Q: What does DFT (r2SCAN) give for Pd7InSb2As2 (I4/mmm)?
A: The cell volume per atom is 19.4 Å^3/atom.